Calculated properties

| Formula | Symmetry | Method | Remark | Formation energy [eV per atom] | experiment |
|---|---|---|---|---|---|
| Pd5Pt2Fe3 | P4/mmm, No. 123 | PBEsol | - | -0.06 | - |
| hexagonal hafnium diboride | - | PET-OMAD-S (machine-learned potential) | - | -1.05 | formation enthalpy -80 kcal/mol (298 K) |
| CdAlHg6Ca8 | Cmmm, No. 65 | SevenNet-l3i5 (machine-learned potential) | - | -0.49 | - |
| SnLa4Mg3 | R-3m, No. 166 | WC | doubtful: it includes the strain energy of another functional's geometry | -0.27 | - |
| VNbTi2Si4 | Pmmm, No. 47 | SCAN | doubtful: it includes the strain energy of another functional's geometry | -0.43 | - |
| Ti2MoRuN4 | P-6m2 | WC | doubtful: it includes the strain energy of another functional's geometry | -0.82 | - |
| C6H12Cl2HgN4S3 | P-1, No. 2 | r2SCAN+rVV10 | - | -0.22 | - |
| MnCrSb2O8 | Cmmm, No. 65 | PBEsol | - | -1.65 | - |
| GaZnIr2 | Fm-3m, No. 225 | HSE06 | - | -0.52 | - |
| HfAg2Rb2O4 | C222, No. 21 | revTPSS | doubtful: it includes the strain energy of another functional's geometry | -1.40 | - |
| Zr2SnS2Se4 | P3m1 | rev-vdW-DF2 | - | -1.11 | - |
| AlAg3Ni3Ru | R3m, No. 160 | SevenNet-0 (machine-learned potential) | - | 0.13 | - |
| Fe3MoB4 | Pm, No. 6 | PET-OMat-S (machine-learned potential) | - | -0.35 | - |
| C4H7I2NS2 | Cc, No. 9 | HSE06 | - | -0.14 | - |
| Sr2CaO2I2 | C2/m | MACE-MPA-0 (machine-learned potential) | - | -2.46 | - |
| TaMo2VSe8 | P3m1, No. 156 | r2SCAN+rVV10 | - | -0.81 | - |
| VNb2SiGe5 | C2, No. 5 | HSE06 | - | -0.35 | - |
| MnNiO2F2 | Cmmm, No. 65 | r2SCAN | not the ground state; doubtful: it includes the strain energy of another functional's geometry | -1.92 | - |
| YLaLi2S4 | I-4m2, No. 119 | r2SCAN-L | - | -2.03 | - |
| LaPt2Zn3 | P6/mmm | PET-OMat-S (machine-learned potential) | - | -0.72 | - |
| Ge2PtSe2Te2 | C2/m, No. 12 | vdW-DF-cx | - | -0.22 | - |
| MgPb3SnSe5 | R3m | MACE-MPA-0 (machine-learned potential) | - | -0.65 | - |
| Au2SnGeP4 | I-42m, No. 121 | WC | doubtful: it includes the strain energy of another functional's geometry | 0.00 | - |
| In3N2As | I-4m2, No. 119 | r2SCAN | - | -0.02 | - |